Simulation summary

trirutile-type NiSb₂O₆, O 1s XPS peak
functional: r2SCAN+U
binding energy below the valence band edge: 528.69 eV

SiNF (space group No. 31), N 1s XPS peak
functional: HSE06
binding energy below the valence band edge: 395.17 eV

rankinite (Ca₃Si₂O₇), O 1s XPS peak
functional: HSE06
binding energy below the valence band edge: 527.12 eV

tetradymite-type Bi₂TeSe₂, Te 3d5/2 XPS peak
functional: HSE06
binding energy below the valence band edge: 568.64 eV